DFT results

amorphous mixed oxide of indium, gallium and zinc in the atomic proportions 2:1:3, H atom (neighbours Zn at 1.70 Å (which has 3 O), Zn at 1.80 Å (3 O); nearest O at 2.71 and 2.83 Å) at an O vacancy holding one H (charge -1; as H on metal; the missing O was bonded to 2 In and 2 Zn; nearest metals Zn at 1.8 Å, Zn at 1.9 Å, In at 2.4 Å, In at 3.1 Å and Zn at 3.5 Å) | DFT-r2SCAN (remark: such values missed their lab check, which had only other elements; a learned potential made the glass; the structure isn't a minimum in HSE06; it may ionize in a larger cell; metals trap two of the electrons, and in HSE06 such forms are almost never as stable as charge +1) | ²H quadrupolar coupling constant (C_Q): 0.045 MHz | ηQ: 0.27
low-density a-InGaZnO4 model with ρ = 5.53 g·cm⁻³, H atom (of a hydroxyl; nearest O at 0.973 and 2.20 Å; its O has Zn at 1.96 Å (which has 5 O), Ga at 2.10 Å (5 O), Zn at 2.40 Å (5 O)) at interstitial H (charge +1; as a hydroxyl; nearest metals Zn at 2.4 Å, Ga at 2.7 Å, Zn at 2.8 Å, Ga at 2.8 Å and Zn at 2.9 Å) | HSE06 on r2SCAN geometries (remark: such values missed their lab check, which had only other elements; a learned potential made the glass) | ²H quadrupolar coupling constant (C_Q): 0.277 MHz | ηQ: 0.06